Computed values

Calculations on tetrakis(dimethylamido)zirconium adsorbed on a full inhibitor layer of aniline (bound by aniline + OH* → C6H6N* + H2O; 2.3 per nm²), less one molecule per cell, on hydroxylated m-ZrO2(-111) surface (4.5 bridging OH/nm²) (supercell area 1.33 nm², p_gas = 10 Pa) with transition-state theory on ωB97M-V//r2SCAN+rVV10 (remark: not checked against measurements; with estimated vibrations) yield a log10(equilibrium coverage) of the molecularly adsorbed species at 250 °C, as a fraction of sites and with reactions neglected of 0.0.

Calculations on the reaction F* + Hf(MeCp)2Me(OMe) → OMe* + Hf(MeCp)2MeF (Hf(MeCp)2Me(OMe) = methoxo(methyl)bis(methylcyclopentadienyl)hafnium) on non-crystalline Si3N4 with areal densities of 4.3 F and 4.3 NH per square nanometre (surface cell area 1.16 nm²) with ωB97M-V//r2SCAN+rVV10 (remark: not checked against measurements; its edge-sharing tetrahedra may be unusually reactive; one patch of a glass that a learned potential made; the slab has a lower form) yield a reaction energy with the products still adsorbed, referenced to the separated reactants of -1.28 eV, an energy of the separated products relative to the separated reactants of -0.31 eV and a by-product desorption energy of 0.97 eV.

Calculations on the reaction O-H* + HfCp(NMe2)3 → O-Hf(C5H5)(NMe2)2* + HNMe2 (HfCp(NMe2)3 = (cyclopentadienyl)tris(dimethylamido)hafnium) at a full inhibitor layer of 1,2,4-triazole (bound by triazole + OH* → C2H2N3* + H2O; 4.2 per nm²) on amorphous HfO2 with 6.7 OH/nm² (surface cell area 1.19 nm²) with optB88-vdW//r2SCAN+rVV10 (remark: not checked against measurements; a surface atom is drawn up, over an unknown barrier; from a constrained structure, not a true saddle; one patch of a glass that a learned potential made) yield a ΔE‡ relative to the separated reactants of 1.26 eV, a ΔE‡ (from the adsorbed state) of 2.44 eV and an inhibitor-induced shift in transition-state energy (inhibited minus uninhibited surface, each at its best site) of 3.00 eV.

With rev-vdW-DF2//r2SCAN+rVV10, we obtain for the reaction O-H* + MoO2(acac)2 → O-MoO2(acac)* + Hacac (MoO2(acac)2 = bis(acetylacetonato)dioxomolybdenum) at a full inhibitor layer of acetic acid (bound by AcOH + OH* → C2H3O2* + H2O; 5.4 per nm²) on amorphous Al2O3 with 7.2 OH/nm² (surface cell area 1.11 nm²) (remark: not checked against measurements; one patch of a glass that a learned potential made; the inhibitors move aside, over an unknown barrier; the reference layer relaxed to a lower form; the slab has a lower form) a ΔE‡ relative to the separated reactants of 1.95 eV, a reaction energy with the products still adsorbed, referenced to the separated reactants of 1.19 eV and an energy of the separated products relative to the separated reactants of 0.64 eV.

Calculations on the reaction [C4H9S]* + Mo(CO)6 → [C4H9S]Mo(CO)5* + CO at a full inhibitor layer of butanethiol (bound by BuSH → C4H9S* + ½ H2; 5.6 per nm²), less one molecule per cell, on bare TiN(100) surface (surface cell area 1.78 nm²) with rev-vdW-DF2//r2SCAN+rVV10 (remark: not checked against measurements; an unconfirmed saddle; the reference layer relaxed to a lower form) yield a ΔE‡ relative to the separated reactants of 2.55 eV and a ΔE‡ (from the adsorbed state) of 2.87 eV.

With transition-state theory on HSE06-D3(BJ)//r2SCAN+rVV10, we obtain for the reaction Si-H* + GeCl4 → Si-GeCl3* + HCl on Si0.5Ge0.5(100)-(2×1):H (1 H per dimer atom) (supercell area 1.22 nm², p_gas = 10 Pa) (remark: r2SCAN+rVV10 missed its lab check on sticking probabilities; one random arrangement of the alloy; other bonds change too; with estimated vibrations) a lg(r_net / s⁻¹) per site, competing pathways excluded, T = 150 °C of -13.1, a lg(r_net / s⁻¹) per site, competing pathways excluded, T = 250 °C of -10.5, a lg(r_net / s⁻¹) per site, competing pathways excluded, T = 350 °C of -8.7 and a lg(r_net / s⁻¹) per site, competing pathways excluded, T = 450 °C of -7.4.

Calculations on the reaction Ru(EtCp)2 → C14H17Ru* + H* (by C-H scission; Ru(EtCp)2 = bis(ethylcyclopentadienyl)ruthenium) at a full inhibitor layer of CF3C2H4SH (bound by CF3C2H4SH → C3H4SF3* + ½ H2; 5.7 per nm²) on pristine Ru(0001) (supercell area 1.57 nm², p_gas = 10 Pa) with transition-state theory on r2SCAN+rVV10 (remark: not checked against measurements; from a constrained structure, not a true saddle; with estimated vibrations) yield an activation energy of the reaction from the adsorbed state, from the local Arrhenius slope at 250 °C of 6.56 eV, a log10 of the first-order pre-exponential factor for reaction of the adsorbed species in s⁻¹ at 250 °C of 12.8, a common logarithm of the forward reaction rate coefficient (per second, from the adsorbed state) at 250 °C of -50.4 and a log10 of the reaction probability at 250 °C of -64.4.

With transition-state theory on optB88-vdW//r2SCAN+rVV10, we obtain for tricarbonyl(trimethylenemethane)ruthenium adsorbed on a full inhibitor layer of imidazole (bound by imidazole → C3H3N2* + ½ H2; 6.1 per nm²), less one molecule per cell, on pristine Cu(111) (surface cell area 1.48 nm²) (remark: not checked against measurements; with estimated vibrations) an Arrhenius activation energy E_a,des for desorption of the intact molecule, T = 250 °C of 0.61 eV, a log10 k_des (k_des in s⁻¹) for desorption of the intact molecule at 150 °C of 10.3, a log10 k_des (k_des in s⁻¹) for desorption of the intact molecule at 250 °C of 11.7 and a log10 k_des (k_des in s⁻¹) for desorption of the intact molecule at 350 °C of 12.6.

With transition-state theory on r2SCAN+rVV10, we obtain for the reaction [C5H7O2]* + Ru(tmm)(CO)3 → [C5H7O2]Ru(tmm)(CO)2* + CO (Ru(tmm)(CO)3 = tricarbonyl(trimethylenemethane)ruthenium) at a full inhibitor layer of acetylacetone (enol) (bound by Hacac → C5H7O2* + ½ H2; 2.7 per nm²) on pristine W(110) (supercell area 1.48 nm², p_gas = 10 Pa) (remark: not checked against measurements; a higher saddle may lie on the way; from a constrained structure, not a true saddle; the product can fall back, so it assumes a further step that takes 1 s; the top may be a constrained point on the way into the layer; with estimated vibrations) a lg(r_net / s⁻¹) per site, competing pathways excluded, T = 150 °C of -26.5, a lg(r_net / s⁻¹) per site, competing pathways excluded, T = 250 °C of -22.1 and a lg(r_net / s⁻¹) per site, competing pathways excluded, T = 350 °C of -19.6.

Calculations on the reaction CoCp(CO)2 → Co(C5H5)(CO)* + CO* (CoCp(CO)2 = dicarbonyl(cyclopentadienyl)cobalt) on pristine Mo(110) (surface cell area 1.12 nm²) with rev-vdW-DF2//r2SCAN+rVV10 (remark: r2SCAN+rVV10 missed its lab check on barriers) yield a ΔE‡ relative to the separated reactants of -3.87 eV.

Calculations on MoCl5 adsorbed on a full inhibitor layer of bis(dimethylamino)dimethylsilane (bound by SiMe2(NMe2)2 + H* → SiC4H12N* + C2H7N; 2.0 per nm²), less one molecule per cell, on native oxide of molybdenum, modeled as amorphous MoO3 with 4.1 OH per nm² (surface cell area 1.46 nm²) with r2SCAN+rVV10 (remark: it binds more strongly between the inhibitors; one patch of a glass that a learned potential made) yield a shortest adsorbate–surface Cl–H distance (Cl of the adsorbate, H of the surface) of 2.22 Å, a shortest adsorbate–surface Cl–Mo distance (Cl of the adsorbate, Mo of the surface) of 2.59 Å, a shortest adsorbate–surface Mo–O distance (Mo of the adsorbate, O of the surface) of 1.89 Å, a height of the precursor's Mo relative to the undisturbed layer's topmost non-H atom of -0.4 Å and an adsorbate net charge from Bader analysis of -0.21 e.

With ωB97M-V//r2SCAN+rVV10, we obtain for the reaction O-H* + Ru(tmm)(CO)3 → O-Ru(CO)3(tmm·H)* (Ru(tmm)(CO)3 = tricarbonyl(trimethylenemethane)ruthenium) at a full inhibitor layer of phenol (bound by phenol + OH* → C6H5O* + H2O; 4.1 per nm²), less one molecule per cell, on amorphous SiO2 with 4.1 OH/nm² (surface cell area 1.45 nm²) (remark: not checked against measurements; from a constrained structure, not a true saddle; one patch of a glass that a learned potential made; the slab has a lower form) a ΔE‡ relative to the separated reactants of 0.95 eV, a ΔE‡ (from the adsorbed state) of 1.67 eV and an inhibitor-induced shift in transition-state energy (inhibited minus uninhibited surface, each at its best site) of 0.82 eV.